First-principles data

Task: estimate the r²SCAN result for Nb2RuBa2KO9 [No. 194].
Answer: rigidity modulus 93 GPa and elastic modulus (E) 235 GPa

Task: estimate the GW (G0W0 from r2SCAN) result for SrRbSi2NH6F22 [No. 1].
Answer: computed band gap 10.6 eV